Computed values

crystal & space group & theory & modulus of rigidity (G) [GPa] & elastic modulus (E) [GPa] \\
\hline
Al1 Ga2 Ni3 & Cmmm & r2SCAN meta-GGA & 62 & 167 \\
In1 Te6 Zn5 & R3m & r2SCAN meta-GGA & 21 & 55 \\